Simulation summary

crystal	method	rigidity modulus [GPa]	modulus of elasticity in tension [GPa]
orthorhombic cobalt monophosphide	r2SCAN meta-GGA	118	296